| formula | space group | theory | result |
|---|---|---|---|
| Ga₃NiCa₃Si₂ | No. 189 | r²SCAN | electrons per atom (filled shells, Ni 3d) 8.9; band centre from the Fermi level (filled shells, Ni 3d) -1.49 eV; electrons per atom (filled shells, Ga 4s) 1.2; band centre from the Fermi level (filled shells, Ga 4s) -6.29 eV; electrons per atom (filled shells, Ga 4p) 2.5; band centre from the Fermi level (filled shells, Ga 4p) -2.90 eV |
| SnF₃ | No. 132 | r²SCAN | electrons per atom (filled shells, Sn 5s) 1.2; band centre from the valence band top (filled shells, Sn 5s) -4.00 eV; electrons per atom (filled shells, Sn 5p) 0.6; band centre from the valence band top (filled shells, Sn 5p) -5.02 eV; electrons per atom (filled shells, F 2p) 5.6; band centre from the valence band top (filled shells, F 2p) -3.81 eV |
| Sn₂SbSe | No. 99 | r²SCAN+rVV10 | electrons per atom (filled shells, Sn 5s) 1.7; band centre from the Fermi level (filled shells, Sn 5s) -6.65 eV; electrons per atom (filled shells, Sn 5p) 2.1; electrons per atom (filled shells, Sb 5s) 1.6; band centre from the Fermi level (filled shells, Sb 5s) -9.37 eV; electrons per atom (filled shells, Sb 5p) 3.4 |
| BaTl3 | Cmcm | r²SCAN | electrons per atom (filled shells, Ba 5p) 5.9; band centre from the Fermi level (filled shells, Ba 5p) -14.29 eV; electrons per atom (filled shells, Tl 6s) 1.5; band centre from the Fermi level (filled shells, Tl 6s) -6.10 eV; electrons per atom (filled shells, Tl 6p) 2.0; band centre from the Fermi level (filled shells, Tl 6p) -2.41 eV |